According to DFT-r2SCAN, Ba3Mg20In14 [Pm-3m, #221] has a density of states at the Fermi energy of 0.38 per eV per atom.
According to DFT-r2SCAN, Nb4Mo2Sn3C3 [C2/c, #15] has a density of states at the Fermi energy of 0.54 per eV per atom.
At the DFT-r2SCAN level, Tl2Pb7 [P-31m, #162] shows a density of states at the Fermi energy of 0.45 per eV per atom.
According to DFT-r2SCAN, Nb2Pt9Cu [P4/mmm, #123] has a density of states at the Fermi energy of 0.43 per eV per atom.
At the r2SCAN+U level, K2TlNi3F12 [R-3m, #166] shows a density of states at the Fermi energy of 0.027 per eV per atom.
At the DFT-r2SCAN level, YAu2Sb [R3m, #160] shows a density of states at the Fermi energy of 0.20 per eV per atom.
At the DFT-r2SCAN level, Ti4NbRu5 [P4/mmm] shows a density of states at the Fermi energy of 0.35 per eV per atom.
At the DFT-r2SCAN level, La2Ir3ZnAl4 [P-4m2, #115] shows a density of states at the Fermi energy of 0.71 per eV per atom.
According to r2SCAN+rVV10, CaLaTe2 [R-3m, #166] has a density of states at the Fermi energy of 0.47 per eV per atom.
At the DFT-r2SCAN level, WNiIr2 [I4/mmm, #139] shows a density of states at the Fermi energy of 0.84 per eV per atom.
According to DFT-r2SCAN, LiSmGe [P-62m, #189] has a density of states at the Fermi energy of 0.030 per eV per atom.
At the DFT-r2SCAN level, ScPdAgAl [F-43m] shows a density of states at the Fermi energy of 0.50 per eV per atom.
According to DFT-r2SCAN, ScIr4Sn6 [I-42m, #121] has a density of states at the Fermi energy of 0.29 per eV per atom.
According to DFT-r2SCAN, Sc3Pt2Sn3 [P-62m, #189] has a density of states at the Fermi energy of 0.44 per eV per atom.
At the DFT-r2SCAN level, Ti5Pt6Cu [Immm, #71] shows a density of states at the Fermi energy of 0.55 per eV per atom.
At the DFT-r2SCAN level, Y3NiRh2 [P4/mmm, #123] shows a density of states at the Fermi energy of 0.53 per eV per atom.
According to DFT-r2SCAN, SrCaAu4 [P6/mmm, #191] has a density of states at the Fermi energy of 0.29 per eV per atom.
According to DFT-r2SCAN, Li2PdPtH6 [R-3, #148] has a density of states at the Fermi energy of 0.11 per eV per atom.
According to DFT-r2SCAN, V4Rh5In [P4/mmm, #123] has a density of states at the Fermi energy of 0.69 per eV per atom.
At the DFT-r2SCAN level, Mg2Rh [P-62m, #189] shows a density of states at the Fermi energy of 0.32 per eV per atom.
According to DFT-r2SCAN, Pd7AgSb2 [I4/mmm] has a density of states at the Fermi energy of 0.34 per eV per atom.
At the DFT-r2SCAN level, WPt12Cu3 [P4/mmm, #123] shows a density of states at the Fermi energy of 0.77 per eV per atom.
According to DFT-r2SCAN, HoMn6Ge6 [P6/mmm] has a density of states at the Fermi energy of 0.25 per eV per atom.
According to DFT-r2SCAN, BaInSn [P-6m2] has a density of states at the Fermi energy of 0.49 per eV per atom.
At the DFT-r2SCAN level, Mg4Ni3Rh [R-3m, #166] shows a density of states at the Fermi energy of 0.18 per eV per atom.
According to DFT-r2SCAN, CuMn2GeS4 [I-42m, #121] has a density of states at the Fermi energy of 0.043 per eV per atom.
At the DFT-r2SCAN level, Ba3Pt4Sn4 [Immm, #71] shows a density of states at the Fermi energy of 0.50 per eV per atom.
At the DFT-r2SCAN level, CaY8 [I4/mmm, #139] shows a density of states at the Fermi energy of 1.00 per eV per atom.
At the DFT-r2SCAN level, BaPd2InSi [P4/nmm, #129] shows a density of states at the Fermi energy of 0.66 per eV per atom.
At the DFT-r2SCAN level, Cu2Zn5 [C2/c, #15] shows a density of states at the Fermi energy of 0.21 per eV per atom.
At the DFT-r2SCAN level, PtAuSb [C2/m, #12] shows a density of states at the Fermi energy of 0.31 per eV per atom.
According to DFT-r2SCAN, HfRh3Al2 [P4/mmm, #123] has a density of states at the Fermi energy of 0.34 per eV per atom.